Simulation summary

[r2SCAN+rVV10] tetragonal Sr8As5Te (I-4, #82): number of 4s electrons per arsenic atom in filled states = 1.8, As 4s-band center vs. E_F (occupied states) = -8.98 eV, number of 4p electrons per arsenic atom in filled states = 4.9, As 4p-band center vs. E_F (occupied states) = -0.84 eV, number of 5s electrons per tellurium atom in filled states = 1.8, Te 5s-band center vs. E_F (occupied states) = -10.69 eV
[r2SCAN+rVV10] Sr2SbI (R-3m): number of 5s electrons per antimony atom in filled states = 1.8, barycentre of the filled part of the Sb 5s band referenced to the valence band edge E_v = -7.67 eV, number of 5p electrons per antimony atom in filled states = 5.0, barycentre of the filled part of the Sb 5p band referenced to the valence band edge E_v = -0.73 eV, number of 5p electrons per iodine atom in filled states = 5.7, barycentre of the filled part of the I 5p band referenced to the valence band edge E_v = -4.01 eV
[r2SCAN meta-GGA] cubic Sc4NiAl12 (Im-3m, #229): number of 3d electrons per scandium atom in filled states = 2.1, Sc 3d-band center vs. E_F (occupied states) = -2.16 eV, number of 3d electrons per nickel atom in filled states = 9.0, Ni 3d-band center vs. E_F (occupied states) = -3.00 eV, number of 3p electrons per aluminum atom in filled states = 2.2, Al 3p-band center vs. E_F (occupied states) = -3.73 eV
[r2SCAN meta-GGA] orthorhombic Pd7Au3Zn2 (Fmmm, #69): number of 4d electrons per palladium atom in filled states = 9.4, Pd 4d-band center vs. E_F (occupied states) = -2.31 eV, number of 5d electrons per gold atom in filled states = 9.7, Au 5d-band center vs. E_F (occupied states) = -4.22 eV, number of 3d electrons per zinc atom in filled states = 10, Zn 3d-band center vs. E_F (occupied states) = -7.08 eV
[r2SCAN meta-GGA] orthorhombic Y6SbP4 (Cmcm, #63): number of 4d electrons per yttrium atom in filled states = 2.0, number of 5s electrons per antimony atom in filled states = 1.5, Sb 5s-band center vs. E_F (occupied states) = -9.74 eV, number of 5p electrons per antimony atom in filled states = 3.9, Sb 5p-band center vs. E_F (occupied states) = -2.92 eV, number of 3p electrons per phosphorus atom in filled states = 4.0
[r2SCAN meta-GGA] orthorhombic Ce3Pt3In2Sn (Amm2, #38): number of 5d electrons per cerium atom in filled states = 2.2, Ce 5d-band center vs. E_F (occupied states) = -2.56 eV, number of 4f electrons per cerium atom in filled states = 1.2, Ce 4f-band center vs. E_F (occupied states) = -0.23 eV, number of 5d electrons per platinum atom in filled states = 8.9, Pt 5d-band center vs. E_F (occupied states) = -3.42 eV
[r2SCAN meta-GGA] tetragonal Ba2Ir3PtSn4 (P-4m2, #115): number of 5p electrons per barium atom in filled states = 6.0, Ba 5p-band center vs. E_F (occupied states) = -13.28 eV, number of 5d electrons per iridium atom in filled states = 8.3, Ir 5d-band center vs. E_F (occupied states) = -2.29 eV, number of 5d electrons per platinum atom in filled states = 9.2, Pt 5d-band center vs. E_F (occupied states) = -3.35 eV
[r2SCAN+U+rVV10] monoclinic MnGeI4 (C2/m, #12): number of 3d electrons per manganese atom in filled states = 5.2, barycentre of the filled part of the Mn 3d band referenced to the valence band edge E_v = -4.17 eV, number of 4s electrons per germanium atom in filled states = 2.0, barycentre of the filled part of the Ge 4s band referenced to the valence band edge E_v = -6.52 eV, number of 4p electrons per germanium atom in filled states = 1.9, number of 5p electrons per iodine atom in filled states = 5.3
[r2SCAN+rVV10] orthorhombic Ba3GaAs3 (Pnma, #62): number of 5p electrons per barium atom in filled states = 6.0, barycentre of the filled part of the Ba 5p band referenced to the valence band edge E_v = -13.15 eV, number of 4s electrons per gallium atom in filled states = 1.2, barycentre of the filled part of the Ga 4s band referenced to the valence band edge E_v = -6.40 eV, number of 4p electrons per gallium atom in filled states = 2.0, number of 4s electrons per arsenic atom in filled states = 1.7
[r2SCAN meta-GGA] cubic Sc4PdGa12 (Im-3m, #229): number of 4p electrons per gallium atom in filled states = 2.2, Ga 4p-band center vs. E_F (occupied states) = -3.90 eV
[r2SCAN+rVV10] K2AgSb (Cmcm): number of 5p electrons per antimony atom in filled states = 4.5, barycentre of the filled part of the Sb 5p band referenced to the valence band edge E_v = -0.92 eV
[r2SCAN meta-GGA] monoclinic La5Ni4 (C2/m, #12): number of 5d electrons per lanthanum atom in filled states = 2.4, La 5d-band center vs. E_F (occupied states) = -1.71 eV, number of 4f electrons per lanthanum atom in filled states = 0.2, La 4f-band center vs. E_F (occupied states) = -1.46 eV, number of 3d electrons per nickel atom in filled states = 8.8, Ni 3d-band center vs. E_F (occupied states) = -1.89 eV
[r2SCAN+rVV10] Eu(NH3)2Cl2 (C2/m): number of 1s electrons per hydrogen atom in filled states = 0.5, barycentre of the filled part of the H 1s band referenced to the valence band edge E_v = -9.89 eV, number of 3p electrons per chlorine atom in filled states = 5.5, barycentre of the filled part of the Cl 3p band referenced to the valence band edge E_v = -5.51 eV
[r2SCAN meta-GGA] YSc4Mg2 (Cmmm): number of 4d electrons per yttrium atom in filled states = 2.4, Y 4d-band center vs. E_F (occupied states) = -0.96 eV, number of 3d electrons per scandium atom in filled states = 1.9, Sc 3d-band center vs. E_F (occupied states) = -0.85 eV
[r2SCAN meta-GGA] monoclinic RbLuBeF6 (P21/m, #11): number of 2p electrons per fluorine atom in filled states = 5.6, barycentre of the filled part of the F 2p band referenced to the valence band edge E_v = -1.96 eV
[r2SCAN meta-GGA] tetragonal K2Mg5Sn3 (I4/mmm, #139): number of 3p electrons per potassium atom in filled states = 6.0, K 3p-band center vs. E_F (occupied states) = -15.37 eV, number of 5s electrons per tin atom in filled states = 1.7, Sn 5s-band center vs. E_F (occupied states) = -7.23 eV, number of 5p electrons per tin atom in filled states = 4.3, Sn 5p-band center vs. E_F (occupied states) = -1.96 eV
[r2SCAN+rVV10] K2HgSnTe4 (I-42m): number of 3p electrons per potassium atom in filled states = 6.0, barycentre of the filled part of the K 3p band referenced to the valence band edge E_v = -13.79 eV, number of 5d electrons per mercury atom in filled states = 10, barycentre of the filled part of the Hg 5d band referenced to the valence band edge E_v = -6.38 eV, number of 5s electrons per tin atom in filled states = 1.4, barycentre of the filled part of the Sn 5s band referenced to the valence band edge E_v = -7.56 eV
[r2SCAN meta-GGA] tetragonal Au2Al2Sn (I4/mmm, #139): number of 5p electrons per tin atom in filled states = 2.5, Sn 5p-band center vs. E_F (occupied states) = -2.95 eV
[r2SCAN meta-GGA] monoclinic K3Y2HfS6 (C2/m, #12): number of 3p electrons per potassium atom in filled states = 6.0, K 3p-band center vs. E_F (occupied states) = -15.70 eV, number of 4d electrons per yttrium atom in filled states = 1.8, number of 5d electrons per hafnium atom in filled states = 2.6, number of 3p electrons per sulfur atom in filled states = 4.9, S 3p-band center vs. E_F (occupied states) = -4.47 eV
[r2SCAN+rVV10] monoclinic CsVH2Cl8 (C2/m, #12): number of 3p electrons per chlorine atom in filled states = 5.3, barycentre of the filled part of the Cl 3p band referenced to the valence band edge E_v = -1.89 eV
[r2SCAN meta-GGA] tetragonal Ba2Ag3InAl4 (P-4m2, #115): number of 5p electrons per indium atom in filled states = 2.5, In 5p-band center vs. E_F (occupied states) = -2.83 eV, number of 3p electrons per aluminum atom in filled states = 2.5, Al 3p-band center vs. E_F (occupied states) = -2.23 eV
[r2SCAN meta-GGA] triclinic Na2Zn(SeO4)2·2H2O (P-1, #2): number of 3d electrons per zinc atom in filled states = 10, barycentre of the filled part of the Zn 3d band referenced to the valence band edge E_v = -3.58 eV, number of 1s electrons per hydrogen atom in filled states = 0.4, barycentre of the filled part of the H 1s band referenced to the valence band edge E_v = -7.01 eV, number of 4p electrons per selenium atom in filled states = 1.4, barycentre of the filled part of the Se 4p band referenced to the valence band edge E_v = -5.17 eV
[r2SCAN meta-GGA] Li4GeRuO6 (C2): number of 4s electrons per germanium atom in filled states = 0.6, barycentre of the filled part of the Ge 4s band referenced to the valence band edge E_v = -8.85 eV, number of 4p electrons per germanium atom in filled states = 0.9, barycentre of the filled part of the Ge 4p band referenced to the valence band edge E_v = -6.42 eV, number of 4d electrons per ruthenium atom in filled states = 5.9, barycentre of the filled part of the Ru 4d band referenced to the valence band edge E_v = -3.95 eV
[r2SCAN meta-GGA] monoclinic Mg6Pd3Ag (P21/m, #11): number of 4d electrons per palladium atom in filled states = 9.7, Pd 4d-band center vs. E_F (occupied states) = -3.15 eV, number of 4d electrons per silver atom in filled states = 9.9, Ag 4d-band center vs. E_F (occupied states) = -5.33 eV
[r2SCAN meta-GGA] monoclinic lanthanum oxyorthosilicate (C2/c, #15): number of 2p electrons per oxygen atom in filled states = 4.9, barycentre of the filled part of the O 2p band referenced to the valence band edge E_v = -1.78 eV
[r2SCAN+rVV10] monoclinic C9H6IN (P21/c, #14): number of 5p electrons per iodine atom in filled states = 4.9, barycentre of the filled part of the I 5p band referenced to the valence band edge E_v = -1.79 eV
[r2SCAN meta-GGA] orthorhombic LaCo2Cu (Pmmn, #59): number of 5d electrons per lanthanum atom in filled states = 2.4, La 5d-band center vs. E_F (occupied states) = -2.18 eV, number of 4f electrons per lanthanum atom in filled states = 0.2, La 4f-band center vs. E_F (occupied states) = -1.77 eV, number of 3d electrons per cobalt atom in filled states = 7.8, Co 3d-band center vs. E_F (occupied states) = -2.36 eV
[r2SCAN meta-GGA] Ni3Pt2Al4 (C2/m): number of 3d electrons per nickel atom in filled states = 8.9, Ni 3d-band center vs. E_F (occupied states) = -1.93 eV, number of 5d electrons per platinum atom in filled states = 9.0, Pt 5d-band center vs. E_F (occupied states) = -4.67 eV, number of 3p electrons per aluminum atom in filled states = 2.3, Al 3p-band center vs. E_F (occupied states) = -4.78 eV
[r2SCAN+rVV10] triclinic C14H12O2S2 (P-1, #2): number of 2p electrons per carbon atom in filled states = 2.9, barycentre of the filled part of the C 2p band referenced to the valence band edge E_v = -4.73 eV, number of 1s electrons per hydrogen atom in filled states = 0.7, barycentre of the filled part of the H 1s band referenced to the valence band edge E_v = -5.57 eV, number of 2p electrons per oxygen atom in filled states = 4.8, barycentre of the filled part of the O 2p band referenced to the valence band edge E_v = -2.73 eV
[r2SCAN meta-GGA] rhombohedral CsAtF2 (R-3m, #166): number of 5p electrons per cesium atom in filled states = 6.0, barycentre of the filled part of the Cs 5p band referenced to the valence band edge E_v = -6.91 eV, number of 6p electrons per astatine atom in filled states = 4.4, barycentre of the filled part of the At 6p band referenced to the valence band edge E_v = -1.11 eV, number of 2p electrons per fluorine atom in filled states = 5.6, barycentre of the filled part of the F 2p band referenced to the valence band edge E_v = -3.63 eV
[r2SCAN meta-GGA] monoclinic Tl3In(AsO4)2 (C2/m, #12): number of 5p electrons per indium atom in filled states = 0.7, barycentre of the filled part of the In 5p band referenced to the valence band edge E_v = -4.57 eV, number of 4s electrons per arsenic atom in filled states = 0.5, barycentre of the filled part of the As 4s band referenced to the valence band edge E_v = -8.60 eV, number of 4p electrons per arsenic atom in filled states = 1.2, barycentre of the filled part of the As 4p band referenced to the valence band edge E_v = -4.96 eV
[r2SCAN meta-GGA] monoclinic CaLuAl3O7 (P21, #4): number of 5d electrons per lutetium atom in filled states = 1.1, barycentre of the filled part of the Lu 5d band referenced to the valence band edge E_v = -2.32 eV, number of 4f electrons per lutetium atom in filled states = 14, barycentre of the filled part of the Lu 4f band referenced to the valence band edge E_v = -1.81 eV, number of 3p electrons per aluminum atom in filled states = 0.7, barycentre of the filled part of the Al 3p band referenced to the valence band edge E_v = -3.05 eV